Q: What does rev-vdW-DF2 give for AlCl3 adsorbed on Al-terminated γ-TiAl(110)?
A: The shortest bond from adsorbate Al to surface Ti is 2.74 Å, the shortest bond from adsorbate Al to surface Al is 2.86 Å, the shortest bond from adsorbate Cl to surface Al is 2.36 Å and the longest Al-Cl bond length within the adsorbate is 2.36 Å.

Task: estimate the RPBE at r2SCAN's lattice result for Si-site Be (BeSi) in low quartz (O$_2$Si) (charge state -2, C2 symmetry).
Answer: mean distance from Be to 4 O neighbours (for the defect's Be) 1.638 Å